Simulation summary

| Compound | Symmetry | System | Method | out-of-plane strain normal to (0001) [%] |
|---|---|---|---|---|
| vanadium indium carbide (V4InC3) | P63/mmc | ε_biax = +4.5% in the (0001) plane | PBE | -3.017 |
| Co2Pd2Mn | R3m | +2.4% biaxial strain in the (0001) plane | PBEsol | -1.686 |
| Cr2 Sb1 Te1 | P-6m2 | ε_biax = +2.4% in the (0001) plane | r²SCAN | -1.892 |
| Ge3 Ru4 Si1 | R3 | ε_biax = -2% in the (0001) plane | r²SCAN | 1.261 |
| rhombohedral ferric fluoride | - | ε_biax = +1.5% in the (0001) plane | PBE | -0.425 |
| Ge1 Se2 Sn1 | R-3m | ε_biax = +2.4% in the (0001) plane | PBE | -2.181 |
| indium gallium oxide (InGaO3) | R-3 | ε_biax = +1.6% in the (0001) plane | PBEsol | -1.371 |
| GaAlN2 | P3m1 | +2.4% biaxial strain in the (0001) plane | PBEsol | -1.281 |
| Br1 Cl1 K2 | R-3m | ε_biax = -1% in the (0001) plane | PBEsol | 1.096 |
| CaPt2Al9 | P6/mmm | -1% biaxial strain in the (0001) plane | PBE | 0.933 |
| Ge3 N8 Si3 | P-6 | ε_biax = +1.2% in the (0001) plane | PBEsol | -0.489 |
| Ge2 Pb1 Se3 | P-3m1 | ε_biax = +1.6% in the (0001) plane | PBE | -1.348 |
| Mo1 S1 Se1 Te2 W1 | P3m1 | ε_biax = +1% in the (0001) plane | rev-vdW-DF2 | -0.454 |
| intermetallic Ti7V | P-6m2 | ε_biax = +1% in the (0001) plane | PBEsol | -1.077 |
| ruthenium iridium silicide (RuIrSi4) | R-3m | ε_biax = +0.5% in the (0001) plane | PBE | -0.792 |
| C1 Ge1 Pb1 S1 | P3m1 | ε_biax = -1.5% in the (0001) plane | PBE+D3(BJ) | 0.604 |